- CrSnO4 (P213): CHGNet 0.3.0 (machine-learned potential) (remark: without LO-TO splitting) highest phonon wavenumber at q = 0 (without LO–TO splitting) 876 cm-1
- InCl (Cmcm): DFT-r2SCAN computed bandgap 1.42 eV